Calculated properties

When the point defect Au<sub>Si</sub> in silicon (charge +1, spin 1, about Cs symmetry, nucleus: Au with 4 Si at 2.44 to 2.47 Å, part of the defect and with the most spin) is calculated with HSE06 (remark: the ground state is unsure), the net spin on the atom (in its Voronoi cell) is 0.340 electrons, the net s spin on the atom (in its PAW sphere) is -0.007 electrons, the net p spin on the atom (in its PAW sphere) is 0.171 electrons and the net d spin on the atom (in its PAW sphere) is 0.057 electrons.
We ran PBEsol on HSE06 geometries on the point defect V<sub>O</sub> in cubic yttrium oxide (Ia-3) (charge +1, spin 1/2, about C1 symmetry, nucleus: Y with 5 O at 2.17 to 2.27 Å, 4.23 Å from the atom with the most spin) and found that its net spin on the atom (in its Voronoi cell) is 0.168 electrons.
When the point defect Y<sub>Si</sub> in α-quartz silica (P3<sub>2</sub>21) (charge +1, spin 1, about C1 symmetry, nucleus: Si with 4 O at 1.59 to 1.67 Å, 3.94 Å from the atom with the most spin) is calculated with HSE06 (remark: a lower, rearranged state exists), the net spin on the atom (in its Voronoi cell) is -0.008 electrons, the net s spin on the atom (in its PAW sphere) is -0.004 electrons, the net p spin on the atom (in its PAW sphere) is -0.010 electrons and the net d spin on the atom (in its PAW sphere) is 0.002 electrons.
We ran r²SCAN on HSE06 geometries on Cr on Hf's site in monoclinic HfO2 (P21/c) (charge +2, spin 1, about C1 symmetry, nucleus: Hf with 7 O at 2.03 to 2.24 Å, 3.08 Å from the atom with the most spin) (remark: a lower, rearranged state exists) and found that its net spin on the atom (in its Voronoi cell) is 0.006 electrons.